[r2SCAN + SOC] CdGaSbS in R3m: spin splitting of the valence band = 0.00 meV, spin-splitting energy ΔE (CB) = 1 meV, coefficient α of the linear-in-k spin splitting in the conduction band = 0.21 eV Å